crystal & method & remark & density (d) [g cm⁻³] & Young modulus [GPa] & average coordination number of the cations & avg. bond length [Å] & formation energy E$_{f}$ [eV atom⁻¹] \\
\hline
glassy Hf$_{0.4}$Al$_{0.29}$Y$_{0.17}$Si$_{0.14}$O$_{0.941}$N$_{0.553}$ & r2SCAN+rVV10 & a learned potential made the glass & 6.370 & 141 & 5.15 & 2.050 & -2.72 \\